Computed values

Calculations on an Al atom (bonded to O and 2 C, and to 3 O of the surface) of intact adsorbed AlMe2(OiPr) on Al2O3(0001) (α phase, clean surface) (surface concentration Γ = 0.73 nm⁻²) with r2SCAN+rVV10 (remark: at best metastable, as a reacted form is lower) yield a bond length Al-O of 1.91 Å, a shortest bond length Al-C of 2.22 Å, a longest bond length Al-C of 2.24 Å, a shortest bond length Al-O (to the surface) of 1.90 Å, a longest bond length Al-O (to the surface) of 1.93 Å and a height above the adsorbate-free surface's top heavy atom of 1.1 Å.